Cl3 Pu1, two-dimensional (2D) nanosheet
functional: r²SCAN
E<sub>vac</sub> − E<sub>CBM</sub>: 5.49 eV

Co4 Ta1 W1 (P6<sub>3</sub>mc)
functional: PBEsol
stiffness matrix element C33: 518.5 GPa
stiffness matrix element C44: 100.8 GPa
VRH Poisson's ratio: 0.304
polycrystalline longitudinal sound velocity: 5.840 km/s
transverse wave speed c<sub>T</sub> in a polycrystalline solid: 3.100 km/s
Debye temperature from elastic wave velocities: 451.7 K

φ-AgIn2 (I4/mcm), Y substituting for Ag, 25% Y
functional: r²SCAN
density of states N(E) averaged over approximately E<sub>F</sub> ± 0.4 eV: 0.399 states/eV per atom

Pb1 S3 Sn2 (P-1), neutral Sn vacancy (VSn) (site 1 of 2), 36-atom cell, from the pure elements
functional: LDA
remark: doubtful: it includes the strain energy of another functional's geometry
formation energy: 2.27 eV